r²SCAN molecular dynamics predicts that a primary knock-on silicon atom in Si2N2O (sinoite structure, axes c < b < a, bonded to 3 N and 1 O, 200-atom cell at 0 K, kicked along [-0.32 1 -0.84], 36° from pointing at a bonded neighbour, on a line that passes 1.0 Å from the O atom 3.6 Å ahead) has a maximum displacement of the primary knock-on atom after a recoil of 74 eV of 5.48 Å, a maximum displacement of the primary knock-on atom after a recoil of 88.7 eV of 6.25 Å, a maximum displacement of the primary knock-on atom after a recoil of 97.2 eV of 6.60 Å and a maximum displacement of the primary knock-on atom after a recoil of 106 eV of 6.86 Å.
r²SCAN molecular dynamics predicts that a primary knock-on antimony atom in GaSb (F-43m) (bonded to 4 Ga, 144-atom cell at 0 K, kicked along [-0.08 -1 -0.75], 33° from pointing at a bonded neighbour, on a line that passes 0.7 Å from the Sb atom 4.3 Å ahead) has a maximum displacement of the primary knock-on atom after a recoil of 17.2 eV of 3.22 Å.
r²SCAN molecular dynamics predicts that a primary knock-on selenium atom in WSe2 (2H polytype, bonded to 3 W, 150-atom cell at 0 K, at r2SCAN+rVV10's lattice, kicked along [0.8 -1 0.2 -0.14], 60° from pointing at a bonded neighbour, on a line that passes 1.5 Å from the Se atom 3.0 Å ahead) has a maximum displacement of the primary knock-on atom after a recoil of 6.91 eV of 1.49 Å, a maximum displacement of the primary knock-on atom after a recoil of 9.95 eV of 2.89 Å, a maximum displacement of the primary knock-on atom after a recoil of 11.9 eV of 3.29 Å, a maximum displacement of the primary knock-on atom after a recoil of 14.3 eV of 3.68 Å and a maximum displacement of the primary knock-on atom after a recoil of 17.2 eV of 5.92 Å.
r²SCAN molecular dynamics predicts that a recoiling O atom in InGaZnO4 (layered, Ga/Zn-ordered structure, axes b < a < c, bonded to 2 Ga and 2 Zn, 182-atom cell at 0 K, kicked about 3° off the line of one of its bonds, away from that neighbour, 62° from pointing at a bonded neighbour, 102° from the c axis, on a line that passes 1.0 Å from the O atom 4.2 Å ahead) has a maximum displacement of the primary knock-on atom after a recoil of 11.9 eV of 2.70 Å, a maximum displacement of the primary knock-on atom after a recoil of 14.3 eV of 3.04 Å and a maximum displacement of the primary knock-on atom after a recoil of 17.2 eV of 4.27 Å.